DFT results

When potassium manganese trifluoride [I4/mcm] is calculated with HSE06 hybrid DFT (remark: not the ground state), the net magnetic moment is 1.00 μB/atom.
When ScNbMnFe [F-43m] is calculated with GGA-PBEsol, the net magnetic moment is 0.10 μB/atom.